Compound	Space group	Functional	Result	observed
Cs2TiN2	Ibam, no. 72	PBE	ρ_calc 4.30 g/cm³; decomposition energy (negative if stable) 131 meV atom⁻¹; atomization energy per atom 4.04 eV per atom	-
orthorhombic sodium perchlorate	-	vdW-DF-cx	ρ_calc 2.43 g/cm³; decomposition energy (negative if stable) 73 meV atom⁻¹	density = 2.499 g/cm³ (orthorhombic, 293 K)